Nb₂AsN in P6₃/mmc, no. 194 by DFT-r2SCAN → total magnetic moment per atom 0.0 μB/atom
MoTiHfB₂ in Amm2, no. 38 by DFT-r2SCAN → total magnetic moment per atom 0.0 μB/atom
Bi₃Ti₃KTe in R-3m, no. 166 by DFT-r2SCAN → total magnetic moment per atom 0.0 μB/atom
LiMg2Ga in Fm-3m by DFT-PBE → total magnetic moment per atom 0.0 μB/atom
Ni3O4 in Cmmm by DFT-r2SCAN → total magnetic moment per atom 0.0 μB/atom
Ag2PbSeI2 in R3m by DFT-r2SCAN → total magnetic moment per atom 0.0 μB/atom
Al₂GeI₈ in C2/m, no. 12 by optB86b-vdW → total magnetic moment per atom 0.0 μB/atom
Ca4(SeO3)Se3 in R3m by optB86b-vdW → total magnetic moment per atom 0.0 μB/atom
Sb2Se3 in P63mc by r²SCAN+rVV10 → total magnetic moment per atom 0.0 μB/atom
ZrNaCsTe₃ in Cmcm, no. 63 by DFT-r2SCAN → total magnetic moment per atom 0.0 μB/atom
Ga2B4O9 in C2/m by DFT-r2SCAN → total magnetic moment per atom 0.0 μB/atom
NaCa4Nb3S12 in P21/c by DFT-r2SCAN → total magnetic moment per atom 0.0 μB/atom
rhombohedral germanium selenide by r²SCAN+rVV10 → total magnetic moment per atom 0.0 μB/atom
RbF₃ in Cmcm, no. 63 by r²SCAN+rVV10 → total magnetic moment per atom 0.0 μB/atom
NaOCN in R3m by DFT-r2SCAN → total magnetic moment per atom 0.0 μB/atom
Mg₂AsI in R-3m, no. 166 by r²SCAN+rVV10 → total magnetic moment per atom 0.0 μB/atom